With MACE-MPA-0 (machine-learned potential), we obtain for MgNi2Ga (Fm-3m) a mean atomic volume of 13.1 Å3/atom.
Calculations on HfZr3O8 (P-42m) with vdW-DF-cx yield a calculated largest gap near EF of 4.054 eV and a calculated energy separation between the highest filled and lowest empty states of 4.054 eV.